{"formula": "P42/nmc-phase ZrO₂ whose cation sites are 6.25% Sc and whose anion sites are 3.12% Cl", "case": "σ = 0, single SQS configuration, Zr₃₀Sc₂O₆₂Cl₂", "xc": "r2SCAN+rVV10", "remark": "the tetragonal cell is distorted, and is tetragonal only on average", "effective coordination number of Sc": 5.7, "mean bond length of Sc [Å]": 2.121, "effective coordination number of Zr": 6.3, "mean bond length of Zr [Å]": 2.142, "effective coordination number of O": 3.2, "mean bond length of O [Å]": 2.140}